Computed values

At the r2SCAN level, monoclinic Ba₅Te₃SSe (space group Cm, no. 8) ([001], [010] shear strain component = +3.6%) shows a computed minimum direct band gap of 2.292 eV. According to HSE06, orthorhombic SnGeSiN₄ (space group Imma, no. 74) has a computed minimum direct band gap of 2.204 eV.